Simulation summary

Within GGA-PBEsol, the (10-10) surface plane of MgPtSn (No. 189) (4.3 Å slab) (remark: doubtful: this method may have relaxed the cell to another structure than the given one) is found to have a N(E) within ~0.2 eV of EF of 0.540 states/eV per atom.
Within rev-vdW-DF2, the (010) surface plane of Nb5GaSn2 (No. 15) (10.6 Å slab) is found to have a N(E) within ~0.2 eV of EF of 0.863 states/eV per atom.
A thin film exposing the (11-20) face of Ni3GeSi (approximately 8 Å thick, indexed in the ordered unit cell, with Pd on the outermost Ge sites) was studied in r²SCAN, where its N(E) within ~0.2 eV of EF equals 0.722 states/eV per atom.
A thin film exposing the (100) face of InBiS2 (thickness: approx. 12 Å, indexing: ordered cell) was studied in HISS+SOC, where its N(E) within ~0.2 eV of EF equals 0.159 states/eV per atom.